Within transition-state theory on HSE06-D3(BJ)//r²SCAN+rVV10, the reaction [C5H7O2]* + Hf(MeCp)2Me2 → Me* + [C5H7O2]Hf(MeCp)2Me* (Hf(MeCp)2Me2 = dimethylbis(methylcyclopentadienyl)hafnium) at a full inhibitor layer of acetylacetone (enol) (bound by Hacac + OH* → C5H7O2* + H2O; 3.3 per nm²) on a-HfO$_{2}$ slab with 6.7 surface OH per nm² (A = 1.19 nm², P = 10 Pa) (remark: not checked against measurements; from a constrained structure, not a true saddle; one patch of a glass that a learned potential made; the final products' energy is unknown; with estimated vibrations) is found to have a log10 of the net rate per site in s⁻¹, ignoring competing reactions (150 °C) of -31.0, a log10 of the net rate per site in s⁻¹, ignoring competing reactions (250 °C) of -25.7 and a log10 of the net rate per site in s⁻¹, ignoring competing reactions (350 °C) of -22.0.